Computed values

formula; system; functional; remark; +3/+2 CTL referenced to the VBM of amorphous Al2O3 [eV]
single oxygen vacancy flanked by 2 N that substitute for 2 O, near the interface of amorphous Al2O3 on amorphous SiO2; 0.6 Å into the amorphous Al2O3 from interface 1; HSE06; "one site in one model; a metastable level; involves a charge at which two N have bonded as N2 or its anion; the defect moves or rebonds away from this site; a nearby site is lower; a lower state of another sort isn't counted; includes a wider rearrangement of the stack; an unsure charge correction; this method missed its lab check"; 1.74